First-principles data

Zn$_2$MgCl$_6$ (C2/m, monoclinic) by HSE06 -> calculated band-gap energy 5.94 eV
CoAuInSb (P2/m) by PBEsol -> calculated band-gap energy 0.00 eV
Co21NiPt2 (Immm), at 3 GPa by r2SCAN -> calculated band-gap energy 0.00 eV
chalcopyrite CuGaS2 (I-42d), -3% uniaxial strain along [110] by r2SCAN -> calculated band-gap energy 1.32 eV; vs measured: unstrained CuGaS2 (chalcopyrite, I-42d): band gap 2.4 eV (direct)
InSiTe$_3$, isolated sheet, under an in-plane biaxial strain of +1.5% by GW (G0W0@r2SCAN) -> calculated band-gap energy 1.94 eV
Zn$_3$Mg$_2$Se$_2$O$_3$ (P1, triclinic), lattice fixed to that of Mg$_2$Zn$_3$S$_2$O$_3$ by r2SCAN -> calculated band-gap energy 1.86 eV
In$_2$Sr$_3$O$_6$ (I4/mmm, tetragonal), biaxially strained by +1.5% in the (001) plane, cell otherwise fixed by HLE16 -> calculated band-gap energy 1.97 eV
Pd$_4$Ca$_2$As$_3$Sb (P$\bar{4}$m2, tetragonal) by HSE12s -> calculated band-gap energy 0.00 eV